reduced-density amorphous InGaZnO<sub>4</sub> (ρ = 5.53 g cm⁻³), O atom (bonded to 2 In, 1 Ga and 1 Zn; 3.58 Å from the defect) at an O vacancy holding two H (charge +2; as one H on metal and a hydroxyl; the missing O was bonded to 2 In and 2 Zn; nearest metals In at 1.9 Å, In at 2.1 Å, Zn at 2.4 Å, Zn at 3.1 Å and Ga at 3.6 Å)
functional: r2SCAN meta-GGA
remark: such values missed their lab check; a learned potential made the glass
¹⁷O NMR quadrupolar coupling parameter C_Q: 2.23 MHz
electric field gradient asymmetry parameter: 0.58